Calculations on a gain peak (mostly the antisymmetric deformation of CH3 bonded to Si) in the infrared difference spectrum (after less before, reacting groups only, field normal to the surface, 20 cm-1 line width) of the step SiH3CH3(g) → SiH2CH3* + H* (at the two atoms of one dimer (bare Si and bare Ge)) on clean (2 × 1) Si(001) surface (simulation cell of 2.4 nm²) with r2SCAN+rVV10 (remark: not checked against measurements; this method's intensities are noisy on Si and Ge, and weak ones by twofold or more; the product may have lower forms) yield an infrared intensity gained (per cell, as that of one line of the same height) of 4.7 km/mol.

Calculations on a gain peak (mostly the antisymmetric Si-O stretch of O bonded to two Si) in the infrared difference spectrum (after less before, reacting groups only, field normal to the surface, 20 cm-1 line width) of the step O-H* + Si(nPr)(OMe)3 → O-Si(nPr)(OMe)2* + MeOH on amorphous SiO2 slab bearing 4.1 OH per square nanometer of surface (simulation cell of 1.5 nm²) with r2SCAN+rVV10 (remark: not checked against measurements; one small patch, and a learned potential made the glass; the product may have lower forms) yield an infrared intensity gained (per cell, as that of one line of the same height) of 160 km/mol.

With r2SCAN+rVV10, we obtain for a gain peak (mostly the symmetric N-H stretch of hydrogen-bonded NH2 bonded to two Si) in the infrared difference spectrum (after less before, reacting groups only, field normal to the surface, 20 cm-1 line width) of the step N-MoCl4* + NH3 → N-MoCl3(NH2)* + HCl (earlier: MoCl5 binds at N-H and loses Cl as HCl; one surface proton had also moved) on NH2/NH-terminated β-Si3N4(0001) (6.0 NH2 nm⁻², 6.0 NH nm⁻²) (simulation cell of 1.5 nm²) (remark: not checked against measurements; the product may have lower forms) an infrared intensity gained (per cell, as that of one line of the same height) of 200 km/mol.

With r2SCAN+rVV10, we obtain for a gain peak (mostly the O-H stretch of hydrogen-bonded OH bonded to two Al; the 2nd highest in wavenumber of 3 such) in the infrared difference spectrum (after less before, reacting groups only, field normal to the surface, 20 cm-1 line width) of the step O-H* + MoF6 → O-MoF5* + HF on hydroxylated (0001) surface of α-Al2O3 at a bridging OH coverage of 15.3 nm⁻² (simulation cell of 1.4 nm²) (remark: not checked against measurements; the product may have lower forms) an infrared intensity gained (per cell, as that of one line of the same height) of 52 km/mol.